Calculated properties

oxygen vacancy with incorporated hydrogen near the interface between amorphous ZrO₂ and the amorphous Al₂O₃ beneath it, 0.1 angstroms inside the Al₂O₃ (amorphous) from interface 1 by hybrid DFT (HSE06) (remark: one site in one model; the passivant doesn't stay bonded at the defect) => net spin moment (charge state +2) 1 μB, length of the H atom's shortest bond, to O (charge state +2) 0.972 Å, intrinsic atomic orbital (IAO) charge of the H atom (charge state +2) 0.40 e, largest Hirshfeld spin of one atom, on Zr (charge state +2) 0.35 μB
CO adsorbed on β-Si3N4(0001) with 6.0 Cl and 6.0 NH per nm², coverage 0.67 per nm², intact by r²SCAN+rVV10 => deformation energy of the surface 0.00 eV, deformation energy of the adsorbate 0.00 eV, interaction energy of the deformed adsorbate and surface -0.09 eV, nonlocal dispersion term of the adsorption energy -0.07 eV, zero-point energy change on adsorption 0.01 eV, highest harmonic wavenumber of the adsorbate 2193 cm-1
alpha-Al2O3 [R-3c], Ni on Al's site, net spin 0 μB at charge +1 and 1 μB at charge 0 by DD-r²SCAN (remark: a lower electronic state was found; such values missed their lab check) => vertical emission energy if radiative (electron capture at charge +1) 6.90 eV, vertical photoionization energy (electron release from charge 0) 9.52 eV, vertical emission energy if radiative (hole capture at charge 0) 0.63 eV, vertical photoionization energy (hole release from charge +1) 3.25 eV
wurtzite BeO [P63mc], B on Be's site next to B on Be's site, charge -2, atom: B with 2 O at 1.44 to 1.60 Å, 1 B at 1.53 Å and 1 Be at 2.09 Å, part of the defect by PBEsol ΔSCF on r²SCAN geometries (remark: such values missed their lab check, which had only other elements) => core-level B 1s binding-energy shift (relative to B on Be's site at charge +1) -5.84 eV
amorphous In-Ga oxide (In:Ga = 2:1), O atom (bonded to 1 In and 2 Ga; 2.93 Å from the defect) at an O vacancy (charge 0; the missing O was bonded to 1 In and 2 Ga; nearest metals Ga at 1.5 Å, In at 2.1 Å, Ga at 2.1 Å, In at 3.0 Å and In at 3.5 Å) by LAK on r²SCAN geometries (remark: such values missed their lab check; a learned potential made the glass) => quadrupole coupling C_Q of ¹⁷O 5.51 MHz
gaseous GaMe(SH), name: methyl(sulfanyl)gallium by binary-encounter-Bethe (BEB) theory on G0W0 levels//ωB97X-D3(BJ) (remark: this method missed its lab check) => peak total electron-impact ionization cross section 11.1 Å²
tungsten disilicide (WSi₂) [I4/mmm], Cᵢ center, a further low-energy site, C surrounded by 2 W and 4 Si, offset 1.61 Å from the closest undisplaced W position by RPBE on rescaled r²SCAN geometries (remark: not checked against measurements) => relative energy (above r2SCAN's most stable site, which has C next to 3 Si and 2 W; without zero-point energy) 0.05 eV
amorphous In-Ga-O with In:Ga = 1:5, Ga atom (bonded to 4 O at 1.82 to 1.84 Å), pristine, quenched model 6 by HSE06 on r²SCAN geometries (remark: such values missed their lab check; a learned potential made the glass) => quadrupole coupling C_Q of ⁷¹Ga -10.9 MHz
amorphous Ga-Zn oxide (Ga:Zn = 1:2), Zn atom (bonded to 4 O; 3.03 Å from the defect) at interstitial H (charge -1; as H on metal; nearest metals Zn at 1.6 Å, Zn at 1.7 Å, Ga at 2.7 Å, Zn at 3.0 Å and Ga at 3.5 Å) by LAK on r²SCAN geometries (remark: such values missed their lab check; a learned potential made the glass; usually not the lowest form at this charge; includes a lasting rearrangement of the glass) => quadrupole coupling C_Q of ⁶⁷Zn -22.4 MHz
wurtzite GaN [P63mc], Si on Ga's site next to interstitial F, charge 0, Cs symmetry by HSE06 at r²SCAN's lattice (remark: further local modes may be missing) => bond length F-Si (at the defect) 1.791 Å
e⁻ + PCl₂(bis(trimethylsilyl)amide) → PCl₂ + rearranged bis(trimethylsilyl)amide⁺ + 2 e⁻ in the gas phase, hmds: bis(trimethylsilyl)amido by B2GP-PLYP-D3(BJ)//ωB97X-D3(BJ) (remark: not checked against measurements) => thermochemical threshold energy at 0 K 9.27 eV
Si₄O₅N₂ layer on the (001) surface of silicon, O atom (bonded to 3 Si at 1.75 to 1.85 Å; 0.1 Å from the defect's centre; 0.3 Å into the amorphous Si4O5N2 from the interface) at an N vacancy (charge +1; 0.4 Å into the amorphous Si4O5N2 from the interface) in a stack by HSE06 ΔSCF (remark: atoms' shifts narrowly missed their lab check; one small model of the interface; atoms move off their sites) => core-level O 1s binding-energy shift (relative to the mean line inside the amorphous Si4O5N2 without the defect) 1.34 eV
ZrO₂ (polar orthorhombic Pca2₁) doped with Er on 6.25% of the cation sublattice and charge-balanced by vacancies on 1.56% of O sites, (111) layer under equibiaxial strain of -2%, one Zr₃₀Er₂O₆₃ special quasi-random cell, domain-wall-free switching through Pbcm with oxygen displaced across the cation layers by DFT (r2SCAN) (remark: the same calculation in r2SCAN+rVV10 missed its lab check; real films switch at far lower fields) => intrinsic coercive field from the path's steepest slope (forward) 14.8 MV/cm, intrinsic coercive field from the path's steepest slope (backward) 13.7 MV/cm
amorphous In-Ga-O with In:Ga = 1:2, O atom (bonded to 2 In and 1 Ga; 3.73 Å from the defect) at an O vacancy holding one H (charge -1; as H on metal; the missing O was bonded to 3 In and 1 Ga; nearest metals Ga at 1.8 Å, In at 2.2 Å, In at 2.4 Å, In at 2.7 Å and Ga at 2.8 Å) by LAK on r²SCAN geometries (remark: such values missed their lab check; a learned potential made the glass; metals trap two of the electrons, and in HSE06 such forms are almost never as stable as charge +1; includes a lasting rearrangement of the glass) => quadrupole coupling C_Q of ¹⁷O 5.99 MHz
α-cristobalite SiO2(101) with 4.9 single silanols per nm², etch step (*NH)SiF3 + HCl(g) → *NH2 + SiClF3(g) (HCl breaking the last Si-N back bond), 1.63 nm² cell by r²SCAN+rVV10 (remark: the reference surface relaxed to a lower form; the saddle covers only a later part of the step) => zero-point correction to the activation barrier (from the adsorbed state) 0.08 eV, zero-point correction to the transition-state energy (relative to the separated reactants) 0.14 eV
shorted MIM capacitor with a wurtzite AlN(0001) dielectric and Pt(111) electrodes, 8 cation planes thick, fcc Pt strained to fit the film, single domain, with 1/3 O added for each outermost cation at its top interface, polarized toward the top interface, at the interface that the polarization points toward by r²SCAN+rVV10 (remark: not checked against measurements; an electrode reconstructed; an interface reacted) => distance from the film's outermost cations to the electrode's first plane 2.52 Å, buckling of the electrode's first plane 0.92 Å, Bader charge of the nearer half of the electrode -4.51 e/nm², mean Bader charge of the film's outermost N -1.95 e, mean Bader charge of the film's outermost O -1.72 e, greatest height of the film's N beyond its outermost cations 1.55 Å
pseudomorphic Al0.25Ga0.75N on GaN(0001), Al atom (bonded to 3 N at 1.85 to 1.86 Å; 2.0 Å from the defect's centre; 6.1 Å into the Al0.25Ga0.75N from the interface at the N face (000-1) of GaN) at an N vacancy (charge +1; 6.1 Å into the Al0.25Ga0.75N from the interface at the Ga face (0001) of GaN) in a stack by HSE06 ΔSCF (remark: atoms' shifts narrowly missed their lab check; one small model of the interface; the alloy is an ordered stand-in; the frozen core made Al's shifts 12% off in test molecules) => core-level Al 2p binding-energy shift (relative to the same atom without the defect) 0.83 eV
one F atom on free-standing monolayer h-BN with a 21.8° tilt boundary of pentagons and heptagons, with B-B bonds, the relaxed defect's two sides differ, and one is called the upper, where it lands from above by HSE06-D3(BJ) on r²SCAN+rVV10 geometries (remark: the gap may be that of the cell's other boundary) => calculated gap between the filled and empty levels at Γ (in a periodic sheet of 96 atoms) 2.68 eV
amorphous Ga-Zn-O with Ga:Zn = 1:1, Ga atom (bonded to 4 O; 2.38 Å from the defect) at interstitial H (charge +1; as a hydroxyl; nearest metals Ga at 2.4 Å, Ga at 2.5 Å, Zn at 2.8 Å, Zn at 2.8 Å and Ga at 3.0 Å) by DFT (r2SCAN) (remark: such values missed their lab check; a learned potential made the glass; the sign means little, as η is near 1) => quadrupole coupling C_Q of ⁷¹Ga 8.6 MHz, field-gradient asymmetry η 0.98
bare Al(111) surface, C atom (bonded to O and Co; one of 2 alike) of intact adsorbed CoCp(CO)2, adsorbate coverage of 0.91 per nm² by PBEsol ΔSCF on r²SCAN+rVV10 geometries (remark: its lab check passed, but had no case like this; partly dissociated, with a bond stretched by over 18%) => core-level C 1s binding energy (from the Fermi level, calibrated to one measured line) 286.19 eV
IrO2 [P42/mnm], dissolved Be, rich limits set by the pure elements or spontaneous vacancies, ignoring other compounds by PBEsol on r²SCAN geometries (remark: not checked against measurements) => equilibrium activation energy of diffusion as an interstitial, from its most stable site (Ir-rich) 1.88 eV, equilibrium activation energy of diffusion as an interstitial, from its most stable site (O-rich) 4.53 eV
hydroxylated rutile SnO₂(110) with 4.7 on-top OH and 4.7 bridging OH per square nanometre, reaction O-H* + InMe3 → O-InMe2* + CH4 (first ligand exchange), surface cell area 1.29 nm² by rev-vdW-DF2//r²SCAN+rVV10 (remark: not checked against measurements; sensitive to the slab's thickness) => adsorption energy before reaction (negative if bound) -0.68 eV
bixbyite yttrium(III) oxide, Hf(Y)-Zr(Y) associate, charge 0, on the Y site with 6 O at 2.25 to 2.33 Å, atom: O with 1 Hf at 2.02 Å and 2 Y at 2.24 to 2.31 Å, 2.0 Å from the defect by PBEsol ΔSCF on r²SCAN geometries (remark: such values missed their lab check) => core-level O 1s binding-energy shift (relative to the perfect crystal) -0.18 eV
trinickel aluminide (Ni₃Al) [Pm3̄m], aluminum atoms randomly occupying nickel lattice sites, 12.0 per 100 lattice sites, i.e. 16% of the Ni sublattice, ferromagnetic initialization, static lattice, directionally averaged by r²SCAN + Kubo-Greenwood on PBEsol geometries (remark: spin-orbit coupling, which is left out, would probably raise it; any ferromagnetism of this host is weak, and may not be real; this functional tends to overestimate metals' moments) => residual resistivity of one spin channel alone (spin parallel to the starting moments) 300 μΩ cm, residual resistivity of one spin channel alone (spin antiparallel to the starting moments) 300 μΩ cm
cobalt (Co) [P6₃/mmc], (0001) cleavage through a layer of substitutional Bi on Co sites, 1 Bi per 4 primitive in-plane unit cells (planar density 4.78 × 10¹⁴ cm⁻²), electrically neutral cell, fracture plane between layers initially 1.98 Å apart by r²SCAN on rescaled PBEsol geometries (remark: not checked against measurements) => relaxed work of separation (both faces together) 1.172 J/m²
diamond cubic Si [Fd-3m], Al on Si's site next to Zn on Si's site, in its lowest form at each charge by DFT (r2SCAN) => lowest principal value of the elastic dipole (positive if it expands the crystal) (charge -1, Fermi level at the valence band top) -5.5 eV, middle principal value of the elastic dipole (positive if it expands the crystal) (charge -1, Fermi level at the valence band top) 8.9 eV, highest principal value of the elastic dipole (positive if it expands the crystal) (charge -1, Fermi level at the valence band top) 8.9 eV
baddeleyite (zirconium oxide), F(O)-Ti(Zr) associate, charge -1, spin 1, on the O site with 3 Zr at a mean 2.09 Å, about C1 symmetry, nucleus: Ti with 6 O at 2.14 to 2.29 Å and 1 F at 2.20 Å, part of the defect and with the most spin by hybrid DFT (HSE06) (remark: not checked against measurements) => quadrupole coupling eQVzz/h of ⁴⁷Ti 19.6 MHz, field-gradient asymmetry η 0.77
palladium at the Σ17 (530)[001] symmetric tilt boundary of bcc Mo, segregation site: most open Mo, boundary area per solute atom = 0.87 nm² by DFT (r2SCAN) (remark: this method missed its lab check) => segregation energy from a substitutional site in bulk Mo (negative if bound) -0.80 eV
t-Hf₀.₅Zr₀.₅O₂ (101) slab in vacuum (P42/nmc, 6 cation layers), indexed with a 3.6 × 3.6 × 5.2 Å unit cell, Hf and Zr alternating plane by plane, unpassivated faces, 2 Lu at Hf sites plus 1 vacant O site per 45 Å² cell, dopants in the next-to-outermost cation layer by r²SCAN+rVV10 (remark: not checked against measurements) => solution energy (taking up bixbyite Lu2O3 and giving off monoclinic HfO2) -0.583 eV per Lu, change on doping in the vacuum-level step (face near the dopants minus far face) -1.02 eV
interstitial hydrogen near the interface of SiO₂ on (001) Si under a biaxial compression of 1.5%, in a-SiO₂, 5.7 Å from interface 1, bonded to 1 O when q = +1 and to 1 Si when q = -1, E_F − E_VBM(Si) = 0, H₂ molecular reference by hybrid DFT (HSE06) (remark: one site in one model; its depth differs with its charge; not checked against measurements) => formation energy (charge -1) 2.72 eV
InGaZnO4 (R3m) with Br on 6.25% of the O sites (3.1×10²¹ cm⁻³), crystal with Ga and Zn in separate layers, periodic array of neutral dopants, site beside 1 Ga and 3 Zn, at the undoped r2SCAN lattice, site symmetry 3m, no spin-orbit coupling by TASK on r²SCAN geometries (remark: the same calculation in HSE06 missed its lab check; the structure may be peculiar to so small a cell) => optical effective mass along c (undoped host with as many electrons in rigid bands) 1.07 m_e, optical effective mass perpendicular to c (undoped host with as many electrons in rigid bands) 0.549 m_e
indium gallium zinc oxide (ZnInGaO₄) [R3m], Rh(In) center by hybrid DFT (HSE06) (remark: less sure for a partly filled d or f shell; a charge may not be stable; the host's gap may be too narrow) => transition level above valence band (+2/+1) 0.15 eV